DFT results

According to r²SCAN, NiAs-type PtBi (P63/mmc) has a density of 14.58 g cm⁻³, a ΔE vs. competing phases of -54 meV per atom, an atomization energy per atom of 4.26 eV atom⁻¹ and a density of states at the Fermi level of 0.44 per eV per atom.
At the r²SCAN level, Fe₃NiP₂ (Pmm2) shows a compression modulus of 185 GPa.
At the r²SCAN level, the (101̄1) surface plane of Au₆Ca₂Si₃ (P6̄2m) shows a surface energy σ of 0.97 J m-2.
According to r²SCAN, ilmenite-type MnO₃Sn (remark: without scattering by spins) has a κ_L along a at 300 K (BTE, r2SCAN) of 8.25 W/m·K, a b-axis κ_l at T = 300 K obtained by solving the BTE with the r²SCAN functional of 8.25 W/m·K, a phonon thermal conductivity along the c axis at 300 K from r2SCAN Boltzmann transport calculations of 6.11 W/m·K, a directionally averaged lattice thermal conductivity κ_l at 300 K for a monoisotopic composition (Peierls–Boltzmann equation, r2SCAN) of 7.60 W/m·K and a maximum directional lattice thermal conductivity at 300 K from the Boltzmann transport equation with r2SCAN of 8.25 W/m·K.
According to r2SCAN+rVV10, Sr3P4 (Fdd2) has a shear elastic modulus of 30 GPa and a Young's modulus E of 75 GPa.
At the r²SCAN level, B₃Pd₇ (P6₃mc) shows a formation energy of -0.25 eV atom⁻¹.
At the PBE0 level, Na2Er(CO3)(PO4) (P21/m) (remark: 4f levels left out) shows a computed band gap of 7.15 eV.
According to HSE, Al₂SiTe (Pna2₁) has a computed band gap of 1.63 eV.
According to r2SCAN+rVV10, AlF₅Sn (Immm) has a density of 3.89 g cm⁻³, a ΔE vs. competing phases of 107 meV per atom and an atomization energy per atom of 4.84 eV atom⁻¹.
According to Boltzmann equation in r2SCAN, Mg2VO3 (P-3m1) (remark: without scattering by spins) has a r2SCAN Boltzmann-transport lattice thermal conductivity anisotropy (highest/lowest direction) at 300 K of 1.32, a smallest principal value of the lattice thermal conductivity tensor at 300 K from the Boltzmann transport equation with r²SCAN of 25.15 W/m·K and an avg. lattice thermal conductivity (LTC) at 300 K with the r2SCAN meta-GGA of 30.51 W/m·K.
At the r²SCAN level, Ba2MnO4 (I4/mmm) shows a largest local moment of 2.47 μB, a J_s of 0.00 T and an energy change from FM to the most stable non-FM ordering of -46 meV per magnetic atom.
According to Boltzmann equation in r2SCAN, with Ag's mass set to 23, AgGa₂NaO₄ (I4̄) (temperature: 300, mass of: Ag, mass: 23.0) has an off-diagonal share of the phonon thermal conductivity at 300 K from r2SCAN Boltzmann transport with one atomic species assigned a different mass of 6.38 %, a Γ_4ph/Γ_total of heat-carrying phonons at 300 K (r2SCAN, BTE, mass of one element changed) of 13.7 %, a phonon MFP at 50% κ_L accumulation at 300 K from the r2SCAN BTE with the atomic mass of one element modified of 27.9 nm, a κ_ph,a (300 K, r2SCAN BTE, modified mass for one atomic species) of 5.95 W/m·K, a κ_L along b at 300 K (r2SCAN, phonon BTE, modified mass for one element) of 5.95 W/m·K and a phonon thermal conductivity in the c direction at 300 K from the BTE with r2SCAN force constants and one element assigned a different mass of 5.51 W/m·K.